Simulation summary

## ZrGeO₄ [I4₁/a], (001) face, 10.5 Å film
HSE06@PBE results
conduction band minimum below the vacuum level: 2.94 eV